Computed values

HSE06 hybrid DFT gives LaTaO₄ (space group I4₁/a, No. 88) (under biaxial strain of +2.4% in the (001) plane) a unit-cell edge length a of 5.532 Å, a lattice parameter c of 11.38 Å, a mass density of 7.317 g/cm3, a mean nearest-neighbour distance of 1.975 Å, a smallest first-neighbour distance of tantalum of 1.871 Å and a d_max from Ta to its first coordination shell of 1.871 Å.